[LDA] PdPt3Te7Se [P1] (remark: doubtful: it includes the strain energy of another functional's geometry): energy of mixing from PdPt3Se8 and PdPt3Te8 in the R-3 structure = 7.918 meV/atom